First-principles data

We ran HSE06 on r2SCAN geometries on an O atom (bonded to 1 In, 1 Ga and 2 Zn; 2.68 Å from the defect) at an O vacancy holding one H (charge -1; as H on metal; the missing O was bonded to 3 In and 1 Zn; nearest metals In at 2.1 Å, Zn at 2.3 Å, In at 2.4 Å, In at 2.4 Å and In at 3.1 Å) in amorphous In-Ga-Zn oxide (In:Ga:Zn = 1:3:6) (remark: such values missed their lab check; a learned potential made the glass; it may ionize in a larger cell; metals trap two of the electrons, and in HSE06 such forms are almost never as stable as charge +1) and found that its oxygen-17 quadrupolar coupling C_Q is -1.55 MHz.
When a C atom (in C5H7O2; bonded to 3 H and C; one of 2 alike) of reacted acetylacetone (enol) (split into C5H7O2 (on Zn) and H (on O)) on hydroxylated wurtzite ZnO(10-10), with 3.0 terminal OH, 3.0 bridging OH and 3.0 H2O per nm² of surface (coverage = 0.75/nm2) is calculated with PBEsol ΔSCF on r2SCAN+rVV10 geometries (remark: not checked against measurements; other products may be lower), the carbon 1s core-level shift relative to C bonded to 3 H and C in acetylacetone vapour, averaged over 2 such atoms is -1.17 eV.
When an I atom (bonded to Co and Si of the surface) of reacted HfI4 (split into HfI3 (on Co and Si) and I (on Co and Si)) on bare CoSi2(111), ending in a Si-Co-Si trilayer (coverage 0.91 per nm²) is calculated with r2SCAN+rVV10 (remark: other products may be lower), the adsorbate–substrate bond distance d(I–Co) is 2.66 Å, the adsorbate–substrate bond distance d(I–Si) is 2.69 Å and the Δz above the uppermost heavy atom of the adsorbate-free surface is 2.1 Å.
We ran rev-vdW-DF2 on the band of the Si-H stretch of SiH bonded to Ge and two Si (one mode per cell) at the reacting site after the step SiH3Cl(g) → SiH2Cl* + H* (at the two atoms of one dimer (bare Si and bare Ge)) on clean Si(001)-2×1 (2.4 nm² cell) (remark: the product may have lower forms) and found that its ω_harm is 2080 cm⁻¹.
When a gain peak (mostly the rock of CH3 bonded to O) in the infrared difference spectrum (after less before, reacting groups only, field normal to the surface, 20 cm-1 line width) of the step O-HfCl3* + MeOH → O-HfCl2(OMe)* + HCl (earlier: HfCl4 binds at O-H and loses Cl as HCl) on α-cristobalite SiO2(101) with 4.9 single silanols per nm² (1.6 nm² cell) is calculated with r2SCAN+rVV10 (remark: such values missed their lab check in r2SCAN+rVV10; the product may have lower forms), the ω_harm is 1181 cm⁻¹.
We ran transition-state theory on PBEsol on a lone Mn ad-atom on Rh(111) (remark: the same calculation in r2SCAN+rVV10 missed its lab check on barriers) and found that its per-path rate constant for hopping in the lowest-barrier direction at 25 °C is 9.4e+09 s⁻¹, its per-path rate constant for hopping in the lowest-barrier direction at 100 °C is 2.8e+10 s⁻¹ and its per-path rate constant for hopping in the lowest-barrier direction at 250 °C is 9.8e+10 s⁻¹.
When Ru/Si-terminated CsCl-type RuSi(110) precovered with 14.4 Si per nm², with SiH3SiH2SiH2 adsorbed (lateral cell area: 0.97 nm²) is calculated with rev-vdW-DF2 (remark: this method missed its lab check on clean surfaces; the surface itself rearranges; an adsorbate has partly split), the change in adsorbate binding energy from the clean surface (positive = weakened, negative = strengthened) is 2.75 eV.
We ran LAK on r2SCAN geometries on an O atom (bonded to 3 Ga; 2.88 Å from the defect) at an O vacancy holding one H (charge +1; as H on metal; the missing O was bonded to 3 Ga; nearest metals Ga at 1.7 Å, Ga at 1.9 Å, Ga at 2.4 Å, Ga at 3.6 Å and Ga at 3.8 Å) in amorphous In-Ga-Zn oxide (In:Ga:Zn = 1:4:1) (remark: such values missed their lab check; a learned potential made the glass) and found that its oxygen-17 quadrupolar coupling C_Q is 4.68 MHz.
When an ordered monolayer of the alkyne C20H38 (R-C≡CH → RCC* + ½ H2, R = octadecyl) on bare Ag(111) (4.63 molecules per nm², 1 per cell) is calculated with rev-vdW-DF2 (remark: not checked against measurements), the grafting energy per molecule from the vapour onto the ungrafted surface (favourable when negative) is -1.54 eV, the area-normalized reaction energy with respect to the uncoated substrate and the vapor (negative values favorable) is -7.1 eV/nm² and the Φ_bare is 4.77 eV.
We ran PBE0-D3(BJ)//ωB97X-D3(BJ) on the gas-phase oxidative addition Rh(EtCp)(CO) + CH4 → RhH(EtCp)(CH3)(CO) (remark: the same calculation in ωB97M-V missed its lab check on transition metals' reaction enthalpies) and found that its reaction enthalpy ΔH_r (298 K) is -72.5 kJ/mol.
We ran r²SCAN on an H atom (neighbours Zn at 1.65 Å (which has 3 O), Ga at 1.73 Å (3 O); nearest O at 2.48 and 2.84 Å) at an O vacancy holding one H (charge 0; as H on metal; the missing O was bonded to 2 Ga and 1 Zn; nearest metals Ga at 1.7 Å, Ga at 1.8 Å, Zn at 2.0 Å, Zn at 3.8 Å and In at 3.8 Å) in InGaZnO4 in the amorphous state (remark: not checked against measurements; a learned potential made the glass; it may ionize in a larger cell; this form is never the stable one in HSE06) and found that its isotropic hyperfine coupling a_iso(¹H) is 245 MHz, its principal ¹H hyperfine coupling constant of least magnitude is 241 MHz, its ¹H HFCC (intermediate-magnitude principal component) is 243 MHz and its principal value of A(¹H) with the largest magnitude is 249 MHz.
We ran rev-vdW-DF2 on CHC(O)CC(CH)O on the (100) surface of iridium (remark: this method missed its lab check) and found that its reaction energy to form it from the gases CH4, H2O and H2 is 5.16 eV.
We ran HSE06 on r2SCAN+rVV10 geometries on the 90° head-to-tail DW on (011) in o-Hf0.5Zr0.5O2 (Pca2_1) (a twin that exchanges b and c, by the operation (a,c,-b), cations ordered in planes that alternate along a) (remark: not checked against measurements) and found that its domain wall energy per unit area is 576.2 mJ/m² and its wall-migration barrier for the entire wall advancing one step, each O staying in its own cation tetrahedron is 90.9 mJ/m².
We ran PBEsol on the band of the Ge-H stretch of GeH bonded to three Ge (2 modes per cell) beside the reacting site before the step BH3(g) → BH2* + H* (at two bonded surface atoms (bare Ge and bare Ge)) on otherwise H-saturated Ge(110) surface (A_cell = 1.4 nm²) and found that its intensity-weighted harmonic frequency ΣI_iω_i/ΣI_i is 1973 cm⁻¹.
When an Al atom (bonded to 4 O at 1.73 to 1.86 Å; 1.9 Å from the defect's centre; 0.2 Å into the amorphous InGa3Zn2O8 from the interface) at N on O's site with added H (charge +4; spin moment 2 μB; 0.4 Å into the amorphous InGa3Zn2O8 from the interface) in a stack of amorphous InGa3Zn2O8 capped with amorphous Al2O3 is calculated with HSE06 ΔSCF (remark: atoms' shifts narrowly missed their lab check; one small model of the interface; the mean of any spin-split line; includes a wider rearrangement of the stack; an unsure alignment; the frozen core made Al's shifts 12% off in test molecules; includes this model's interface dipole), the Al 2p CLS vs. mean BE inside defect-free a-Al2O3 is 0.27 eV.
When the wet-etch step in which HF and H3O⁺ in water jointly break the Si-Ge bond of the SiGe cluster model SiH(GeH3)(OH)-GeH3 (3 additional explicit water molecules, 1 M preassociated etchant, associative pathway) is calculated with PBE0-D3(BJ)/SMD//B3LYP-D4 (remark: this method missed its lab check; the change with temperature is unreliable; ωB97M-V's barriers for Ge and SiGe are far above those from measured etch rates), the log₁₀(k_TST/s⁻¹) per bond (80 °C, [preassociated etchant] = 1 M) is -3.2.